LiCoFeF6 in P321 by r2SCAN+U (remark: the magnetic order is undecided) → largest local moment 4.09 μ_B, μ_0M_s 0.16 T, energy of the lowest non-ferromagnetic order relative to the ferromagnetic state -27 meV per magnetic atom
Lu2HgF8 in C2/m, no. 12 by hybrid DFT (HSE06) → calculated band gap 5.19 eV